First-principles data

compound  symmetry  system  functional  remark  volume [Å3/atom]
tetragonal PtBa2Se  P4/mmm  -  r2SCAN meta-GGA  -  34.7
tetragonal ordered AgBr0.2I0.8  I4/mmm  under biaxial strain of +1% in the (110) plane  r2SCAN meta-GGA  -  28.2
orthorhombic MoYO3  Pnma  uniaxially strained by -1.2% along [001]  CHGNet 0.3.0 (machine-learned potential)  not the ground state  12.9
Y2OsAgC  P4/mmm  -  DFT (PBEsol)  -  18.8
Cs2Li4AsSb  Pmm2  -  HSEsol+SOC  -  28.3
Li2TlI3  P-4m2  -  PET-MAD-S 1.6 (machine-learned potential)  -  34.4
trigonal VMnInBr6  P312  -  DFT (PBEsol)  -  29.1
trigonal Cd3Mg3S5Se  P3m1  -  DFT (PBEsol)  -  24.2